{"formula": "GaZr4N2S", "sg": "P-6m2, no. 187", "xc": "r2SCAN", "a-axis lattice constant [Å]": 3.328, "lattice constant c [Å]": 12.96}
{"formula": "Ga3InN2As2", "sg": "Pm, no. 6", "case": "Se_As defect (next to 3 Ga and 1 In), 1 in every 8 substituted", "xc": "BEEF-vdW", "remark": "doubtful: it includes the strain energy of another functional's geometry", "substitution energy E_sub [eV]": -0.65}